With GFN1-xTB (tight binding), we obtain for ordered Ga₀.₂Al₀.₈As (space group I4̄m2) a lowest optical phonon frequency at Γ (imaginary shown as negative) of 51.76 cm^-1.

With PET-MAD-S 1.6 (machine-learned potential), we obtain for matlockite-type BaFCl (space group P4/nmm) (+3.6% shear, axes [001] and [110]) a ΔE vs. the undeformed cell of 1.927 meV/atom and a shearing stress (τ) of 0.722 GPa.